formula, space group, theory, result
AgCuZnSnTe4, I-4, HSE06+D3, net spin moment 0.0 μ_B/atom
InNbS2, P-6m2, r2SCAN+rVV10, calculated density 5.72 g/cm³; energy above the convex hull of competing phases 31 meV atom⁻¹; atomisation energy per atom 4.92 eV/atom; N(EF) 0.31 per eV per atom
Ba2CdSe3(1 0 2) slab, Pnma, r2SCAN+rVV10, surface energy per unit area 0.7 J/m2
Sc2ZrC2, R-3m, DFT (r2SCAN), formation energy per atom -0.7 eV/atom